Calculated properties

As on Ge's site next to a vacancy of Ge in diamond-cubic Ge [Fd-3m] (at the measured lattice, charge 0, spin 1/2, about Cs symmetry, nucleus: Ge with 3 Ge at 2.47 to 2.48 Å, with the most spin) was studied in HSE06 (remark: probably depends on the cell's size; sensitive to the k-mesh; rough, as it's sensitive to the k-mesh; the isotropic part lacks core polarization), where its a_iso(⁷³Ge) equals -174 MHz and its ⁷³Ge axial hyperfine parameter b (defined by A∥ = a + 2b) equals -14.6 MHz.

The Al_Ge-Y_Ge complex in alpha-quartz GeO₂ (charge -1, spin 1/2, about C1 symmetry, nucleus: Ge with 4 O at 1.72 to 1.75 Å, 3.09 Å from the atom with the most spin) was studied in HSE06 (remark: the isotropic part lacks core polarization), where its a_iso(⁷³Ge) equals 0.50 MHz and its ⁷³Ge axial hyperfine parameter b (defined by A∥ = a + 2b) equals -0.07 MHz.